CoSb2-type RhP$_2$ by the study of doping limits (r²SCAN, against HSE06's band edges) -> depth of the n-type pinning level below the bottom of the conduction band -0.88 eV, p-type pinning energy relative to the VBM -1.17 eV
BaRh$_2$P$_2$ [I4/mmm] by r2SCAN -> net magnetic moment μ 0.00 μB/atom
skutterudite CoAs$_3$ by r2SCAN -> bulk elastic modulus 124 GPa [lab value: bulk modulus = 101 GPa (skutterudite)]
Al2IrO6 [P42/mnm] by r²SCAN+rVV10 -> atomic volume 9.4 Å3/atom